Relaxed structures from a DFT study of the step AlMe2(OiPr) → AlMe(OiPr)* + Me* on bare Mo(110)

They can include metastable forms, forms that only their symmetry keeps from distorting, and reference structures, such as a clean host or a free molecule. Many lattices were held, and may come from another functional. Learned potentials proposed many of the starting structures, and made any amorphous part.

A slab (1 Al, 5 C, 13 H, 64 Mo and 1 O atoms), relaxed in r2SCAN+rVV10 with the first 32 atoms held:
84
Lattice="10.8912 0 0 -3.6304 10.2683 0 0 0 21" pbc="T T F"
Mo 0.908 1.284 4.75
Mo 3.63 1.284 4.75
Mo 6.353 1.284 4.75
Mo 9.076 1.284 4.75
Mo 0 3.851 4.75
Mo 2.723 3.851 4.75
Mo 5.446 3.851 4.75
Mo 8.168 3.851 4.75
Mo -0.908 6.418 4.75
Mo 1.815 6.418 4.75
Mo 4.538 6.418 4.75
Mo 7.261 6.418 4.75
Mo -1.815 8.985 4.75
Mo 0.908 8.985 4.75
Mo 3.63 8.985 4.75
Mo 6.353 8.985 4.75
Mo 0 0 6.973
Mo 2.723 0 6.973
Mo 5.446 0 6.973
Mo 8.168 0 6.973
Mo -0.908 2.567 6.973
Mo 1.815 2.567 6.973
Mo 4.538 2.567 6.973
Mo 7.261 2.567 6.973
Mo -1.815 5.134 6.973
Mo 0.908 5.134 6.973
Mo 3.63 5.134 6.973
Mo 6.353 5.134 6.973
Mo -2.723 7.701 6.973
Mo 0 7.701 6.973
Mo 2.723 7.701 6.973
Mo 5.446 7.701 6.973
Mo 0.9 1.278 9.202
Mo 3.642 1.273 9.216
Mo 6.35 1.288 9.21
Mo 9.072 1.296 9.207
Mo 2.705 3.826 9.157
Mo 5.454 3.835 9.212
Mo -0.003 3.851 9.197
Mo 8.167 3.864 9.197
Mo -0.898 6.413 9.196
Mo 1.8 6.417 9.185
Mo 4.552 6.425 9.197
Mo 7.25 6.415 9.219
Mo -1.808 8.984 9.211
Mo 0.914 8.967 9.197
Mo 3.633 8.982 9.206
Mo 6.356 8.993 9.188
Mo 3.579 5.057 11.248
Mo 2.72 0.027 11.321
Mo 10.888 0.006 11.327
Mo 1.822 2.55 11.306
Mo 9.952 2.566 11.331
Mo -1.796 5.116 11.316
Mo 0.9 5.152 11.332
Mo -2.668 7.72 11.284
Mo 0.043 7.708 11.329
Mo 4.616 10.204 11.323
Mo 5.491 0.015 11.375
Mo 4.512 2.593 11.383
Mo 7.241 2.561 11.371
Mo 6.393 5.169 11.413
Mo 2.746 7.726 11.376
Mo 5.417 7.717 11.4
C 5.761 1.72 13.095
O 5.954 6.542 13.255
H 5.712 0.67 13.484
H 6.741 2.11 13.478
Al 4.118 6.299 13.493
H 7.865 7.24 13.575
H 4.99 2.271 13.674
C 7 6.926 14.201
H 7.74 4.909 14.32
H 6.198 8.913 14.401
C 7.418 5.711 14.994
C 6.556 8.1 15.041
H 2.594 5.756 15.439
C 3.559 6.268 15.37
H 6.589 5.347 15.607
H 7.405 8.471 15.621
H 8.253 5.963 15.652
H 5.763 7.811 15.734
H 3.416 7.282 15.76
H 4.258 5.75 16.034

A slab (1 Al, 5 C, 13 H, 64 Mo and 1 O atoms), relaxed in rev-vdW-DF2 with the first 32 atoms held:
84
Lattice="10.8912 0 0 -3.6304 10.2683 0 0 0 21" pbc="T T F"
Mo 0.908 1.284 4.75
Mo 3.63 1.284 4.75
Mo 6.353 1.284 4.75
Mo 9.076 1.284 4.75
Mo 0 3.851 4.75
Mo 2.723 3.851 4.75
Mo 5.446 3.851 4.75
Mo 8.168 3.851 4.75
Mo -0.908 6.418 4.75
Mo 1.815 6.418 4.75
Mo 4.538 6.418 4.75
Mo 7.261 6.418 4.75
Mo -1.815 8.985 4.75
Mo 0.908 8.985 4.75
Mo 3.63 8.985 4.75
Mo 6.353 8.985 4.75
Mo 0 0 6.973
Mo 2.723 0 6.973
Mo 5.446 0 6.973
Mo 8.168 0 6.973
Mo -0.908 2.567 6.973
Mo 1.815 2.567 6.973
Mo 4.538 2.567 6.973
Mo 7.261 2.567 6.973
Mo -1.815 5.134 6.973
Mo 0.908 5.134 6.973
Mo 3.63 5.134 6.973
Mo 6.353 5.134 6.973
Mo -2.723 7.701 6.973
Mo 0 7.701 6.973
Mo 2.723 7.701 6.973
Mo 5.446 7.701 6.973
Mo 0.9 1.277 9.197
Mo 3.644 1.275 9.211
Mo 6.351 1.288 9.203
Mo 9.072 1.297 9.203
Mo 2.706 3.825 9.151
Mo 5.456 3.836 9.208
Mo -0.002 3.851 9.194
Mo 8.166 3.864 9.193
Mo -0.899 6.414 9.191
Mo 1.8 6.418 9.181
Mo 4.553 6.425 9.193
Mo 7.248 6.416 9.214
Mo -1.807 8.985 9.204
Mo 0.915 8.968 9.191
Mo 3.634 8.982 9.201
Mo 6.357 8.993 9.183
Mo 3.582 5.059 11.241
Mo -0.001 0.006 11.322
Mo 2.722 0.022 11.313
Mo 1.819 2.551 11.302
Mo 9.954 2.566 11.326
Mo -1.798 5.118 11.31
Mo 0.899 5.15 11.326
Mo -2.669 7.724 11.276
Mo 0.042 7.708 11.325
Mo 4.615 10.207 11.316
Mo 5.495 0.016 11.367
Mo 4.507 2.596 11.372
Mo 7.242 2.556 11.365
Mo 6.395 5.17 11.403
Mo 2.739 7.726 11.367
Mo 5.417 7.715 11.393
C 5.755 1.725 13.083
O 5.939 6.535 13.251
H 5.701 0.666 13.477
H 6.743 2.117 13.47
Al 4.071 6.321 13.5
H 7.869 7.214 13.563
H 4.975 2.283 13.662
C 6.994 6.916 14.201
H 7.715 4.881 14.327
H 6.221 8.929 14.376
C 7.402 5.696 15.003
C 6.567 8.11 15.031
C 3.526 6.263 15.394
H 2.542 5.769 15.456
H 6.568 5.341 15.63
H 7.429 8.477 15.611
H 8.252 5.946 15.659
H 5.763 7.844 15.735
H 3.414 7.278 15.813
H 4.227 5.703 16.035

A slab (1 Al, 5 C, 13 H, 64 Mo and 1 O atoms), relaxed in PBEsol with the first 32 atoms held:
84
Lattice="10.8912 0 0 -3.6304 10.2683 0 0 0 21" pbc="T T F"
Mo 0.908 1.284 4.75
Mo 3.63 1.284 4.75
Mo 6.353 1.284 4.75
Mo 9.076 1.284 4.75
Mo 0 3.851 4.75
Mo 2.723 3.851 4.75
Mo 5.446 3.851 4.75
Mo 8.168 3.851 4.75
Mo -0.908 6.418 4.75
Mo 1.815 6.418 4.75
Mo 4.538 6.418 4.75
Mo 7.261 6.418 4.75
Mo -1.815 8.985 4.75
Mo 0.908 8.985 4.75
Mo 3.63 8.985 4.75
Mo 6.353 8.985 4.75
Mo 0 0 6.973
Mo 2.723 0 6.973
Mo 5.446 0 6.973
Mo 8.168 0 6.973
Mo -0.908 2.567 6.973
Mo 1.815 2.567 6.973
Mo 4.538 2.567 6.973
Mo 7.261 2.567 6.973
Mo -1.815 5.134 6.973
Mo 0.908 5.134 6.973
Mo 3.63 5.134 6.973
Mo 6.353 5.134 6.973
Mo -2.723 7.701 6.973
Mo 0 7.701 6.973
Mo 2.723 7.701 6.973
Mo 5.446 7.701 6.973
Mo 2.704 3.825 9.129
Mo 0.9 1.278 9.174
Mo 3.644 1.271 9.187
Mo 6.351 1.287 9.175
Mo 9.072 1.297 9.179
Mo 5.456 3.835 9.184
Mo -0.002 3.851 9.17
Mo 8.167 3.866 9.169
Mo -0.899 6.414 9.169
Mo 1.801 6.416 9.158
Mo 4.552 6.423 9.169
Mo 7.249 6.416 9.19
Mo -1.806 8.985 9.181
Mo 0.914 8.965 9.165
Mo 3.634 8.982 9.177
Mo 6.358 8.992 9.16
Mo 1.816 2.548 11.248
Mo 3.577 5.056 11.192
Mo -2.67 7.723 11.228
Mo 2.721 0.022 11.259
Mo 5.499 0.016 11.312
Mo 10.887 0.004 11.268
Mo 7.242 2.55 11.311
Mo 4.503 2.595 11.316
Mo 9.954 2.563 11.272
Mo -1.801 5.115 11.258
Mo 0.899 5.148 11.272
Mo 0.044 7.709 11.27
Mo 2.741 7.728 11.315
Mo 5.416 7.712 11.34
Mo 4.616 10.204 11.267
Mo 6.394 5.175 11.354
C 5.765 1.709 12.967
O 5.951 6.537 13.166
H 5.707 0.65 13.378
H 6.751 2.11 13.37
Al 4.082 6.34 13.428
H 4.974 2.274 13.535
H 7.873 7.238 13.461
C 6.996 6.931 14.105
H 7.742 4.91 14.229
H 6.218 8.936 14.266
C 7.422 5.726 14.907
C 6.555 8.116 14.927
C 3.576 6.276 15.326
H 2.607 5.755 15.411
H 6.591 5.363 15.537
H 7.403 8.486 15.528
H 8.27 5.986 15.562
H 5.736 7.841 15.614
H 3.444 7.291 15.743
H 4.307 5.738 15.956
